Relaxed structures from a DFT study of a vacancy of O in BeO (P63mc)

They can include metastable forms and reference structures, such as a clean host or a free molecule. Learned potentials proposed many of the starting structures, and made any amorphous part.

A periodic cell (Be112O111, charge -2), relaxed in HSE06:
223
Lattice="-1.3454 -11.6513 4.3706 -9.4176 -6.9908 -4.3706 9.4176 2.3303 -8.7411" pbc="T T T"
Be 1.441 -3.835 -11.565
O -0.004 -7.772 -11.455
O -1.341 -5.437 -11.454
O 1.344 -5.501 -11.425
O 2.728 -3.087 -10.993
Be 0.015 -6.201 -10.9
O -1.334 -13.226 -9.286
O -0.001 -10.885 -9.277
O -1.346 -8.553 -9.271
O 1.344 -8.551 -9.27
O -2.689 -6.218 -9.275
Be 2.64 -3.138 -9.286
O 5.381 -1.556 -9.272
O -0.011 -6.229 -9.249
O 2.7 -6.222 -9.25
O 4.108 -3.93 -9.231
O 1.308 -3.908 -9.085
Be -1.216 -14.82 -8.776
Be 0.008 -12.474 -8.746
Be -1.341 -10.11 -8.741
Be 1.34 -10.111 -8.744
Be -2.691 -7.77 -8.741
Be -0.002 -7.767 -8.734
Be 2.69 -7.765 -8.734
Be -4.037 -5.44 -8.748
Be -1.341 -5.436 -8.731
Be 1.345 -5.41 -8.713
Be 4.04 -5.444 -8.707
Be 0.024 -3.126 -8.718
Be 5.382 -3.115 -8.712
Be 4.033 -0.777 -8.722
Be 6.727 -0.775 -8.741
Be 8.097 1.565 -8.739
O -1.391 -14.733 -7.067
O -2.692 -12.423 -7.083
O -0.001 -12.427 -7.089
O 2.688 -12.425 -7.096
O -4.035 -10.095 -7.082
O -1.348 -10.099 -7.088
O 1.344 -10.102 -7.089
O 4.037 -10.101 -7.092
O -5.38 -7.768 -7.108
O -2.693 -7.768 -7.089
O -0.004 -7.777 -7.081
O 2.695 -7.779 -7.081
O 5.387 -7.775 -7.09
O 4.043 -5.453 -7.062
O -4.033 -5.439 -7.102
O -1.351 -5.441 -7.075
O 6.732 -5.441 -7.09
O 5.398 -3.107 -7.07
O 8.075 -3.108 -7.089
O 4.051 -0.774 -7.086
O 6.731 -0.776 -7.089
O 1.345 -5.47 -7.042
O -0.03 -3.099 -7.048
O 2.706 -3.106 -6.95
Be -4.03 -13.209 -6.554
Be -5.39 -10.865 -6.558
Be -2.694 -10.878 -6.554
Be -0.005 -10.883 -6.556
Be 2.693 -10.879 -6.559
Be -4.049 -8.537 -6.555
Be -1.351 -8.546 -6.556
Be 1.346 -8.548 -6.556
Be 4.046 -8.547 -6.556
Be -5.417 -6.211 -6.578
Be -2.703 -6.211 -6.554
Be 1.372 -3.869 -6.587
Be 2.695 -1.59 -6.562
Be 5.384 -1.558 -6.551
Be 8.076 -1.554 -6.555
Be 6.739 0.781 -6.556
Be -2.663 -15.53 -6.536
Be -1.34 -13.228 -6.542
Be 1.346 -13.167 -6.52
Be 0.001 -6.214 -6.544
Be 2.691 -6.215 -6.541
Be 5.389 -6.219 -6.549
Be -1.35 -3.882 -6.545
Be 4.012 -3.871 -6.548
Be 6.73 -3.893 -6.549
O -5.386 -15.533 -4.91
O -2.707 -15.54 -4.884
O -6.728 -13.197 -4.907
O -4.041 -13.204 -4.901
O -1.347 -13.197 -4.888
O 1.343 -13.121 -4.867
O -5.391 -10.866 -4.903
O -2.699 -10.871 -4.904
O -0.009 -10.859 -4.905
O 2.702 -10.863 -4.907
O 5.391 -10.872 -4.906
O 6.765 -8.551 -4.917
O -6.744 -8.524 -4.912
O -4.051 -8.539 -4.905
O -1.357 -8.539 -4.907
O 1.347 -8.54 -4.906
O 4.054 -8.542 -4.906
O -5.439 -6.227 -4.942
O -2.719 -6.214 -4.904
O -0.015 -6.216 -4.893
O 2.696 -6.216 -4.888
O 5.395 -6.224 -4.896
O -1.365 -3.888 -4.891
O 1.329 -3.889 -4.877
O 4.054 -3.896 -4.871
O 6.736 -3.897 -4.897
O 5.388 -1.56 -4.901
O 2.696 -1.538 -4.897
Be -6.732 -14.757 -4.378
Be -4.036 -14.763 -4.366
Be -5.385 -12.422 -4.371
Be -2.688 -12.433 -4.37
Be -6.739 -10.071 -4.366
Be -4.048 -10.088 -4.374
Be -1.353 -10.094 -4.377
Be 1.347 -10.098 -4.381
Be 4.049 -10.094 -4.376
Be -2.713 -7.762 -4.375
Be -0.007 -7.764 -4.377
Be 2.703 -7.765 -4.374
Be 5.42 -7.773 -4.366
Be -5.422 -7.735 -4.373
Be -8.058 -7.648 -4.368
Be 6.747 -5.461 -4.363
Be -4.114 -5.449 -4.382
Be -1.368 -5.438 -4.368
Be 1.34 -5.429 -4.37
Be 4.047 -5.439 -4.362
Be -2.713 -3.119 -4.37
Be -0.004 -3.108 -4.369
Be 2.688 -3.103 -4.389
Be 5.386 -3.116 -4.364
Be 4.033 -0.775 -4.381
Be -0.004 -12.428 -4.349
O 1.338 -0.783 -2.783
O -6.732 -14.752 -2.732
O -4.05 -14.76 -2.714
O -8.075 -12.427 -2.721
O -5.388 -12.429 -2.719
O -2.704 -12.426 -2.722
O -0.011 -12.426 -2.711
O -6.725 -10.103 -2.713
O -4.044 -10.097 -2.723
O -1.354 -10.093 -2.732
O 1.349 -10.095 -2.736
O 4.047 -10.094 -2.729
O -5.383 -7.769 -2.715
O -2.698 -7.765 -2.723
O -0.005 -7.762 -2.733
O 2.696 -7.764 -2.729
O 5.382 -7.769 -2.716
O -4.037 -5.441 -2.725
O -1.35 -5.434 -2.716
O 1.344 -5.436 -2.713
O 4.038 -5.438 -2.709
O -2.7 -3.109 -2.717
O -0.007 -3.1 -2.712
O 2.688 -3.1 -2.717
Be -8.092 -15.569 -2.204
Be -5.398 -15.541 -2.191
Be -9.418 -13.216 -2.187
Be -6.735 -13.214 -2.186
Be -4.044 -13.209 -2.187
Be -1.352 -13.211 -2.182
Be -8.074 -10.87 -2.183
Be -5.389 -10.875 -2.184
Be -2.7 -10.877 -2.197
Be -0.003 -10.88 -2.205
Be 2.703 -10.882 -2.205
Be -6.741 -8.534 -2.162
Be -4.047 -8.544 -2.183
Be -1.352 -8.539 -2.199
Be 1.346 -8.536 -2.211
Be 4.045 -8.543 -2.19
Be -2.696 -6.209 -2.185
Be -0.002 -6.208 -2.19
Be 2.692 -6.21 -2.187
Be -4.049 -3.891 -2.185
Be -1.347 -3.875 -2.183
Be 1.345 -3.87 -2.189
Be 0.017 -1.524 -2.19
Be 2.67 -1.519 -2.194
Be -5.348 -6.234 -2.146
O -8.111 -15.572 -0.568
O -2.7 -10.884 -0.557
O -0.003 -10.867 -0.579
O 2.711 -10.878 -0.577
O -1.345 -8.535 -0.561
O 1.345 -8.52 -0.583
O -5.405 -15.546 -0.54
O -6.739 -13.223 -0.536
O -4.047 -13.214 -0.535
O -1.358 -13.205 -0.54
O -5.385 -10.885 -0.532
O -4.027 -8.56 -0.529
O -2.678 -6.211 -0.531
O 0.001 -6.204 -0.541
O -1.341 -3.873 -0.531
O 1.343 -3.873 -0.532
O 0.015 -1.522 -0.538
Be -8.49 -17.333 -0.416
Be 1.362 -10.086 -0.082
Be -6.776 -14.814 -0.011
Be -5.393 -12.442 -0.002
Be -2.694 -12.433 -0.006
Be 0.001 -12.425 -0.026
Be -4.033 -10.106 0
Be -1.349 -10.097 -0.039
Be -2.688 -7.77 0.001
Be 0 -7.765 -0.018
Be -1.342 -5.431 0.001
Be 1.344 -5.427 -0.001
Be 0.01 -3.076 0.005
O 1.404 -10.062 1.491
O -2.695 -12.43 1.64
O -1.366 -10.09 1.569
O -0.004 -7.765 1.624
Be 0.039 -10.837 2.12
Be -4.031 -13.205 2.184
Be -2.659 -10.874 2.175
Be -1.326 -8.577 2.178

A periodic cell (Be112O111, charge -3, net moment 1 μB), relaxed in HSE06:
223
Lattice="-1.3454 -11.6513 4.3706 -9.4176 -6.9908 -4.3706 9.4176 2.3303 -8.7411" pbc="T T T"
Be 1.413 -3.753 -11.608
O -0.003 -7.772 -11.458
O 1.34 -5.484 -11.463
O -1.351 -5.444 -11.454
O 2.736 -3.104 -10.979
Be 0.021 -6.19 -10.918
O -1.425 -13.172 -9.303
O -0.004 -10.725 -9.322
O -1.366 -8.512 -9.273
O 1.361 -8.511 -9.273
O -2.701 -6.21 -9.273
O -0.011 -6.216 -9.258
O 2.701 -6.207 -9.259
Be 2.643 -3.15 -9.293
O 5.382 -1.556 -9.271
O 4.116 -3.932 -9.229
O 1.306 -3.904 -9.073
Be -1.318 -10.101 -8.763
Be 1.318 -10.104 -8.769
Be -1.237 -14.734 -8.745
Be -2.698 -7.761 -8.739
Be -0.002 -7.761 -8.748
Be 2.692 -7.752 -8.741
Be -1.346 -5.439 -8.73
Be 1.343 -5.408 -8.72
Be 4.041 -5.442 -8.711
Be 0.017 -3.13 -8.716
Be 5.384 -3.114 -8.713
Be 4.036 -0.777 -8.72
Be 6.727 -0.775 -8.741
Be 8.105 1.566 -8.741
Be 0.062 -13.111 -8.614
O 0.001 -12.486 -7.067
O -2.704 -12.416 -7.074
O 2.696 -12.421 -7.092
O -4.039 -10.093 -7.081
O -1.349 -10.104 -7.091
O 1.345 -10.107 -7.093
O 4.042 -10.095 -7.089
O -5.384 -7.77 -7.103
O -2.697 -7.767 -7.086
O -0.005 -7.778 -7.086
O 2.695 -7.777 -7.082
O 5.387 -7.77 -7.086
O 4.038 -5.452 -7.064
O -4.036 -5.433 -7.098
O -1.351 -5.444 -7.075
O 6.72 -5.432 -7.1
O 5.39 -3.101 -7.072
O 8.061 -3.098 -7.103
O 4.047 -0.77 -7.082
O 6.724 -0.773 -7.091
O -1.453 -14.744 -7.024
O 1.342 -5.473 -7.043
O -0.031 -3.101 -7.045
O 2.704 -3.107 -6.946
Be -4.034 -13.211 -6.554
Be -5.387 -10.873 -6.56
Be -2.692 -10.875 -6.558
Be -0.004 -10.913 -6.606
Be 2.691 -10.877 -6.565
Be -1.35 -8.554 -6.564
Be 1.343 -8.557 -6.567
Be -4.051 -8.536 -6.55
Be 4.046 -8.543 -6.555
Be 1.371 -3.872 -6.591
Be 2.694 -1.591 -6.561
Be 8.074 -1.552 -6.551
Be 6.733 0.777 -6.556
Be -2.697 -15.544 -6.522
Be -1.36 -13.236 -6.52
Be 1.361 -13.179 -6.506
Be -5.423 -6.206 -6.54
Be -2.706 -6.211 -6.549
Be 0 -6.221 -6.548
Be 2.689 -6.218 -6.543
Be 5.388 -6.212 -6.545
Be -1.351 -3.884 -6.544
Be 4.011 -3.87 -6.549
Be 6.73 -3.882 -6.548
Be 5.38 -1.555 -6.549
O -5.39 -15.535 -4.913
O -2.72 -15.547 -4.87
O -6.727 -13.203 -4.916
O -4.039 -13.213 -4.899
O -1.354 -13.201 -4.872
O 1.35 -13.131 -4.856
O -5.376 -10.893 -4.906
O -2.695 -10.876 -4.902
O -0.007 -10.872 -4.916
O 2.701 -10.864 -4.907
O 5.388 -10.874 -4.906
O -6.701 -8.613 -4.924
O -4.037 -8.552 -4.905
O 6.748 -8.553 -4.91
O -1.352 -8.545 -4.909
O 1.344 -8.545 -4.91
O 4.046 -8.543 -4.905
O -5.382 -6.239 -4.933
O -2.701 -6.215 -4.902
O -0.012 -6.221 -4.894
O 2.69 -6.219 -4.89
O 5.375 -6.216 -4.894
O -1.358 -3.89 -4.892
O 1.329 -3.894 -4.881
O 4.05 -3.895 -4.873
O 6.718 -3.866 -4.901
O 2.694 -1.54 -4.898
O 5.376 -1.548 -4.9
Be -5.39 -17.088 -4.369
Be -6.73 -14.756 -4.38
Be -4.041 -14.767 -4.36
Be -5.38 -12.434 -4.371
Be -2.69 -12.434 -4.366
Be -0.002 -12.432 -4.352
Be -6.723 -10.111 -4.366
Be -4.042 -10.094 -4.376
Be -1.346 -10.102 -4.385
Be 1.341 -10.106 -4.389
Be 4.046 -10.095 -4.376
Be -2.709 -7.764 -4.378
Be -0.007 -7.77 -4.379
Be 2.696 -7.77 -4.375
Be 5.415 -7.769 -4.366
Be -8.015 -7.729 -4.43
Be -5.424 -7.736 -4.383
Be -4.109 -5.441 -4.383
Be -1.364 -5.441 -4.369
Be 1.338 -5.434 -4.373
Be 4.041 -5.439 -4.364
Be 6.732 -5.419 -4.363
Be -2.704 -3.113 -4.37
Be -0.002 -3.113 -4.372
Be 2.687 -3.108 -4.392
Be 5.383 -3.105 -4.365
Be 4.027 -0.771 -4.371
O -6.712 -14.74 -2.756
O 1.334 -0.814 -2.792
O -4.045 -14.757 -2.711
O -8.062 -12.421 -2.736
O -5.377 -12.424 -2.722
O -2.702 -12.425 -2.718
O -0.011 -12.426 -2.708
O -6.72 -10.105 -2.715
O -4.038 -10.098 -2.723
O -1.351 -10.096 -2.733
O 1.343 -10.099 -2.736
O 4.038 -10.096 -2.727
O -5.378 -7.774 -2.717
O -2.695 -7.767 -2.723
O -0.006 -7.768 -2.732
O 2.686 -7.77 -2.728
O 5.361 -7.772 -2.714
O -4.03 -5.438 -2.721
O -1.348 -5.438 -2.718
O 1.341 -5.444 -2.718
O 4.033 -5.443 -2.712
O -2.694 -3.107 -2.716
O -0.008 -3.113 -2.718
O 2.689 -3.117 -2.727
Be -8.08 -15.531 -2.2
Be -5.398 -15.535 -2.186
Be -6.732 -13.205 -2.186
Be -4.042 -13.206 -2.182
Be -1.352 -13.213 -2.183
Be -8.071 -10.871 -2.18
Be -5.385 -10.871 -2.183
Be -2.697 -10.876 -2.193
Be -0.004 -10.882 -2.198
Be 2.695 -10.88 -2.196
Be -6.749 -8.52 -2.181
Be -4.047 -8.546 -2.186
Be -1.353 -8.544 -2.195
Be 1.34 -8.544 -2.202
Be 4.034 -8.545 -2.19
Be -5.342 -6.241 -2.152
Be -2.696 -6.21 -2.186
Be -0.003 -6.213 -2.188
Be 2.689 -6.215 -2.189
Be -4.047 -3.888 -2.188
Be -1.347 -3.88 -2.183
Be 1.346 -3.88 -2.191
Be 0.013 -1.542 -2.19
Be 2.677 -1.54 -2.192
Be -9.418 -13.2 -2.144
O -8.005 -15.44 -0.639
O -2.695 -10.881 -0.551
O -0.004 -10.87 -0.568
O 2.698 -10.873 -0.563
O -1.348 -8.54 -0.557
O 1.341 -8.529 -0.57
O -5.378 -15.53 -0.539
O -6.709 -13.175 -0.542
O -4.037 -13.205 -0.533
O -1.358 -13.208 -0.542
O -5.372 -10.868 -0.531
O -4.026 -8.558 -0.532
O -2.678 -6.213 -0.536
O -0.001 -6.21 -0.546
O -1.345 -3.881 -0.536
O 1.344 -3.893 -0.538
O 0.007 -1.561 -0.548
Be -8.687 -17.432 -0.377
Be -6.752 -14.759 -0.025
Be -5.386 -12.422 -0.003
Be -2.69 -12.43 -0.002
Be -0.001 -12.433 -0.026
Be -4.028 -10.099 0.005
Be -1.346 -10.097 -0.019
Be 1.35 -10.09 -0.041
Be -2.69 -7.767 0.002
Be -0.005 -7.763 -0.002
Be -1.344 -5.435 0.005
Be 1.343 -5.437 0.001
Be 0.008 -3.095 0.004
O 1.378 -10.074 1.543
O -2.693 -12.431 1.643
O -1.366 -10.096 1.589
O -0.012 -7.755 1.62
Be -4.03 -13.202 2.186
Be -2.66 -10.871 2.191
Be 0.017 -10.889 2.164
Be -1.331 -8.555 2.192
